DFT results

Task: estimate the LAK on r2SCAN geometries result for an O vacancy (charge +1; the missing O was bonded to 1 Ga and 3 Zn; nearest metals Ga at 1.8 Å, Zn at 2.1 Å, Zn at 2.9 Å, Zn at 3.1 Å and Ga at 3.3 Å) in amorphous InGaZnO4 (cooled at 3 K/ps) (remark: not checked against measurements; a learned potential made the glass; it may ionize in a larger cell; this form is never the stable one in HSE06).
Answer: rms EPR linewidth ΔB_rms (whole pattern, In, Ga and H hyperfine structure) 93.4 mT, rms width of the whole ESR spectrum from In, Ga and H hyperfine coupling with the dominant nucleus omitted 7.3 mT and spin PR (fraction of the ~170-atom supercell) 0.032